First-principles data

Task: estimate the r2SCAN+rVV10 result for atomic Cl on AlN(0001) with OH on 75% and H2O on 25% of the top Al atoms (θ = 1.00 nm⁻²) (remark: the slab has an unscreened polarization field; the surface is metastable, as it has a lower form; a bond of the surface opens).
Answer: shortest Cl-O bond length between adsorbate and surface 2.35 Å and minimum H-bond length, surface O-H···Cl (H···acceptor distance) 2.17 Å